DFT results

Formula & Symmetry & System & Theory & Magnetic moment per atom [μB/atom] \\
\hline
PtNi$_{2}$(010) slab & #12 & slab thickness = 5.5 Å & DFT-PBEsol & 0.64 \\